First-principles data

Within r²SCAN, tetragonal Mn$_{4}$PdV$_{5}$ in P4/mmm is found to have an average Bader volume per V atom of 11.5 Å3, an average Bader volume per Mn atom of 14.8 Å3 and an average Bader volume per Pd atom of 19.2 Å3.
CsTl3Br6 in P21/c was studied in r2SCAN+rVV10, where its average Bader volume per Cs atom equals 39.5 Å3, its average Bader volume per Tl atom equals 28.6 Å3 and its average Bader volume per Br atom equals 38.6 Å3.